With DFT-HSE06, we obtain for monoclinic Cu₃AsTe₄ (#8) a computed bandgap of 0.0 eV. With DFT-HSE06, we obtain for Li2NbN2F (P-3m1) a computed bandgap of 2.2 eV. Calculations on cubic Sc₄SiS₈ (#216) with GW (G0W0 from r²SCAN) yield a computed bandgap of 1.8 eV. Calculations on triclinic ScHf(CN₂)₂N (#2) with r²SCAN+rVV10 yield a computed bandgap of 2.9 eV. With DFT-r2SCAN, we obtain for hexagonal beryllium phosphide (#186) a computed bandgap of 0.9 eV. With DFT-r2SCAN, we obtain for TaRh3Ge3 (Pm) a computed bandgap of 0.0 eV. With DFT-r2SCAN, we obtain for tetragonal Co₆RhPt (#123) a computed bandgap of 0.0 eV. Calculations on triclinic InTaO (#1) with DFT-r2SCAN yield a computed bandgap of 0.0 eV. With DFT-HSE06, we obtain for rhombohedral ScInF₆ (#148) a computed bandgap of 8.4 eV. With DFT-r2SCAN, we obtain for Hf2GeO6 (I41/a) a computed bandgap of 5.0 eV. With DFT-r2SCAN, we obtain for hexagonal Fe₆SnSb (#187) a computed bandgap of 0.0 eV. Calculations on KTlBiF6 (Pmmm) with QSGW yield a computed bandgap of 5.4 eV. Calculations on tetragonal ZrAsTe (#129) (nonmagnetic calculation) with r²SCAN+rVV10 yield a computed bandgap of 0.0 eV. With DFT-HSE06, we obtain for rhombohedral SrAlC₂ (#166) a computed bandgap of 1.5 eV. With DFT-HSE06, we obtain for HoOBr (P4/nmm) (remark: 4f levels left out) a computed bandgap of 5.6 eV. With r²SCAN+rVV10, we obtain for monoclinic MgIrAs₂Se₆ (#4) a computed bandgap of 0.7 eV.